Computed values

compound	system	theory	remark	result
gaseous PMe2(SiMe3)	name: dimethyl(trimethylsilyl)phosphine	B2GP-PLYP-D3(BJ)//ωB97X-D3(BJ)	not checked against measurements	vertical IE 7.97 eV; adiabatic ionization potential 7.21 eV
gaseous AsMe2(NiPr2)	name: (diisopropylamino)dimethylarsine	PBE0-D3(BJ)//ωB97X-D3(BJ)	not checked against measurements	vertical IE 7.29 eV
gaseous Ti(NHtBu)(OMe)3	name: (tert-butylamido)trimethoxotitanium	r²SCAN-D4//ωB97X-D3(BJ)	not checked against measurements	vertical IE 7.82 eV; adiabatic ionization potential 7.13 eV; adiabatic electron affinity 0.10 eV; VDE (anion) 0.73 eV
gaseous LaCl2(OtBu)	name: (tert-butoxo)dichlorolanthanum	ωB97M-V//ωB97X-D3(BJ)	not checked against measurements	vertical IE 9.87 eV; adiabatic ionization potential 9.03 eV; EA_v 0.84 eV; adiabatic electron affinity 0.94 eV; VDE (anion) 1.08 eV
gaseous Mn(OH)(CO)3	name: tricarbonyl(hydroxo)manganese	CCSD(T)//ωB97X-D3(BJ)	not checked against measurements	vertical IE 8.98 eV
gaseous CrO2H(NMe2)	name: (dimethylamido)hydridodioxochromium	r²SCAN-D4//ωB97X-D3(BJ)	not checked against measurements	vertical IE 9.83 eV
gaseous Nb(O)HEt2	name: diethylhydridooxoniobium	CCSD(T)//ωB97X-D3(BJ)	not checked against measurements	vertical IE 8.88 eV; AIE (cation rearranges) 7.14 eV; adiabatic electron affinity (rearranged anion) 0.73 eV; vertical electron detachment energy of the rearranged anion 1.15 eV
gaseous Si(OMe)3(Me-amd)	name: (N,N'-dimethylacetamidinato)trimethoxysilane	PBE0-D3(BJ)//ωB97X-D3(BJ)	not checked against measurements	vertical IE 7.88 eV; adiabatic ionization potential 7.39 eV
gaseous SiF4(NHMe2)	name: (dimethylamine)tetrafluorosilicon	CCSD(T)//ωB97X-D3(BJ)	not checked against measurements	vertical IE 11.93 eV; adiabatic ionization potential (cation consists of loosely bound fragments) 8.58 eV
gaseous Ru(CO)(tBu-dad)	name: carbonyl(1,4-di-tert-butyl-1,4-diazabutadiene)ruthenium	r²SCAN-D4//ωB97X-D3(BJ)	not checked against measurements; a ground state's spin is unsure	vertical IE 6.27 eV; AIE (cation rearranges) 6.18 eV; EA_v 0.32 eV; adiabatic electron affinity 0.93 eV
gaseous Ru(CO)4(py)	name: tetracarbonyl(pyridine)ruthenium	B2GP-PLYP-D3(BJ)//ωB97X-D3(BJ)	not checked against measurements	vertical IE 7.70 eV; adiabatic ionization potential 6.77 eV; EA_v 0.39 eV; adiabatic electron affinity (AEA) with the anion as a loose complex of fragments 1.17 eV; anion VDE (anion is a weakly bound complex of fragments) 2.77 eV
gaseous AlCl2(dmae)	name: dichloro(2-dimethylaminoethoxo)aluminium	CCSD(T)//ωB97X-D3(BJ)	not checked against measurements	vertical IE 10.15 eV; adiabatic ionization potential 9.48 eV
gaseous GeCl3(SMe)	name: trichloro(methanethiolato)germane	CCSD(T)//ωB97X-D3(BJ)	not checked against measurements	vertical IE 9.90 eV; adiabatic ionization potential 9.46 eV; EA_v 0.28 eV; adiabatic electron affinity 1.47 eV; VDE (anion) 3.19 eV
gaseous YCp2Br	name: bromobis(cyclopentadienyl)yttrium	PBE0-D3(BJ)//ωB97X-D3(BJ)	not checked against measurements	vertical IE 8.08 eV; adiabatic ionization potential 7.96 eV; EA_v 0.45 eV; adiabatic electron affinity 0.60 eV; VDE (anion) 0.62 eV
gaseous SeH(OSiMe3)	name: hydrido(trimethylsiloxo)selenium	ωB97M-V//ωB97X-D3(BJ)	not checked against measurements	vertical IE 8.84 eV; adiabatic ionization potential 8.24 eV; adiabatic electron affinity 0.96 eV
gaseous ReOF4	name: tetrafluorooxorhenium	CCSD(T)//ωB97X-D3(BJ)	not checked against measurements; a large triples correction	vertical IE 10.84 eV
gaseous SnMe3(NCO)	name: (isocyanato)trimethyltin	CCSD(T)//ωB97X-D3(BJ)	not checked against measurements	vertical IE 9.91 eV; adiabatic ionization potential 9.25 eV; adiabatic electron affinity 0.16 eV; VDE (anion) 2.04 eV
gaseous MoCl4(thf)2	name: tetrachlorobis(tetrahydrofuran)molybdenum	B2GP-PLYP-D3(BJ)//ωB97X-D3(BJ)	not checked against measurements	vertical IE 7.25 eV; adiabatic ionization potential 7.15 eV; EA_v 2.26 eV; adiabatic electron affinity 2.69 eV; VDE (anion) 2.97 eV
gaseous CoCp(py)	name: (cyclopentadienyl)(pyridine)cobalt	B2GP-PLYP-D3(BJ)//ωB97X-D3(BJ)	not checked against measurements	vertical IE 5.85 eV; adiabatic ionization potential 5.86 eV; EA_v 0.16 eV; adiabatic electron affinity 0.53 eV; VDE (anion) 0.60 eV
gaseous LaCl2(NHtBu)	name: (tert-butylamido)dichlorolanthanum	PBE0-D3(BJ)//ωB97X-D3(BJ)	not checked against measurements	vertical IE 8.41 eV; AIE (cation rearranges) 7.66 eV; EA_v 0.91 eV; adiabatic electron affinity 0.99 eV; VDE (anion) 1.11 eV
gaseous Fe(C2Me2)(CO)4	name: (2-butyne)tetracarbonyliron	r²SCAN-D4//ωB97X-D3(BJ)	not checked against measurements; the double hybrid and the other functionals disagree; an electronic state is unsure	vertical IE 8.01 eV
gaseous SnF4(PH3)	name: tetrafluoro(phosphine)tin	CCSD(T)//ωB97X-D3(BJ)	not checked against measurements	vertical IE 12.11 eV; adiabatic ionization potential (cation consists of loosely bound fragments) 9.94 eV; EA_v 0.62 eV; adiabatic electron affinity (AEA) with the anion as a loose complex of fragments 2.00 eV; anion VDE (anion is a weakly bound complex of fragments) 4.15 eV
gaseous SeMe(tBu)	name: (tert-butyl)(methyl)selenium	ωB97M-V//ωB97X-D3(BJ)	-	vertical IE 8.01 eV
gaseous BMe2(NiPr2)	name: (diisopropylamino)dimethylborane	ωB97M-V//ωB97X-D3(BJ)	-	vertical IE 8.61 eV
gaseous BF3(thf)	name: trifluoro(tetrahydrofuran)boron	CCSD(T)//ωB97X-D3(BJ)	not checked against measurements	vertical IE 11.83 eV; adiabatic ionization potential (cation consists of loosely bound fragments) 9.96 eV
gaseous CoH(cod)	name: (1,5-cyclooctadiene)hydridocobalt	ωB97M-V//ωB97X-D3(BJ)	not checked against measurements; a ground state's spin is unsure	vertical IE 6.63 eV
gaseous Te(NH2)(NEt2)	name: amido(diethylamido)tellurium	r²SCAN-D4//ωB97X-D3(BJ)	not checked against measurements	vertical IE 7.63 eV; adiabatic electron affinity 0.60 eV; VDE (anion) 1.63 eV
gaseous Hf(NiPr2)(OMe)3	name: (diisopropylamido)trimethoxohafnium	PBE0-D3(BJ)//ωB97X-D3(BJ)	not checked against measurements	vertical IE 7.21 eV; adiabatic ionization potential 6.72 eV
gaseous MnCp(CO)2(OH2)	name: aquadicarbonyl(cyclopentadienyl)manganese	r²SCAN-D4//ωB97X-D3(BJ)	not checked against measurements	vertical IE 6.84 eV; anion VDE (anion is a weakly bound complex of fragments) 2.19 eV
gaseous Fe(chd)(CO)3	name: tricarbonyl(1,3-cyclohexadiene)iron	PBE0-D3(BJ)//ωB97X-D3(BJ)	not checked against measurements; the double hybrid and the other functionals disagree	vertical IE 7.87 eV; adiabatic ionization potential 7.27 eV; adiabatic electron affinity (rearranged anion) 0.90 eV; vertical electron detachment energy of the rearranged anion 2.55 eV
gaseous ScCl3(PMe3)	name: trichloro(trimethylphosphine)scandium	ωB97M-V//ωB97X-D3(BJ)	not checked against measurements	vertical IE 10.10 eV; adiabatic ionization potential 8.89 eV; EA_v 0.13 eV; adiabatic electron affinity 0.83 eV; VDE (anion) 1.37 eV
gaseous Cu(hfac)2	name: bis(hexafluoroacetylacetonato)copper	r²SCAN-D4//ωB97X-D3(BJ)	not checked against measurements	vertical IE 9.23 eV; adiabatic electron affinity 2.72 eV; VDE (anion) 3.80 eV